{"compound": "three-step CpRu(CO)2Et/O3/H2 thermal ALD process for Ru on Ru(0001)", "system": "doses: 10 Pa for 2 s then 100 Pa for 10 s then 100 Pa for 10 s, with 5 s purges", "method": "a mean-field microkinetic model on RPBE//rev-vdW-DF2 (worse than guessing on published processes)", "remark": "this model missed its lab check; the model has no sink for the precursor's carbon, so any that stays limits growth; etching; that may be false, as this functional puts deposition too far uphill; etching may be this functional's error", "net number of Ru atoms deposited per unit area per cycle at 400 °C [atoms/nm²]": -0.80}